* OH-terminated α-cristobalite SiO2(101) with 4.9 single Si-OH groups per nm², band of the O-H stretch of OH bonded to Si (one mode per cell) at the reacting site before the step O-SiMe3* + SiCl4 → O-SiCl3* + SiMe3Cl (earlier: SiMe3(NMe2) binds at O-H and loses NMe2 as HNMe2), 1.6 nm² cell: DFT (PBEsol) (remark: such values missed their lab check in r2SCAN+rVV10) harmonic wavenumber 3651 cm^-1
* a-InGaZnO4 surface at a coverage of 6.9 OH/nm², loss peak (mostly the O-H stretch of OH bonded to Ga) in the infrared difference spectrum (after less before, reacting groups only, field normal to the surface, 20 cm-1 line width) of the step O-H* + TiCl4 → O-TiCl3* + HCl, 1.2 nm² cell: r2SCAN+rVV10 (remark: such values missed their lab check in r2SCAN+rVV10; one small patch, and a learned potential made the glass; the product may have lower forms) harmonic wavenumber 3814 cm^-1